First-principles data

Cs5Sr2BiSb2 [I4mm, No. 107] by PET-OMat-S+D3(BJ) (machine-learned potential) => transverse elastic wave velocity in the polycrystal 1.373 km s⁻¹, θ_D from the mean sound velocity 124.7 K
Mg2CdHg3Te6 [C2, No. 5] by PET-MAD-S 1.6+D3(BJ) (machine-learned potential) => transverse elastic wave velocity in the polycrystal 1.300 km s⁻¹, θ_D from the mean sound velocity 134.7 K